ZrCo2Be2 (I4/mmm) | r2SCAN | ρ: 6.32 g cm⁻³ | formation energy with respect to competing phases: 102 meV/atom | cohesive energy (E_coh): 4.73 eV/atom | electronic density of states at the Fermi level N(E_F): 0.63 per eV per atom
Li₆SrON₂ (R3m) | HSE06 | calculated direct band gap: 3.40 eV
Li₂NiTiO₄ (I-4m2) | r2SCAN+U | atomic volume: 8.8 Å3/atom
K₂AgZnF₆ (P4/mmm) | r2SCAN (remark: the magnetic order is undecided) | largest local moment: 0.21 μ_B | magnetisation μ_0M: 0.00 T | abs(P(E_F)): 0.0 % | lowest energy among non-FM spin configurations, referenced to FM: -3 meV per magnetic atom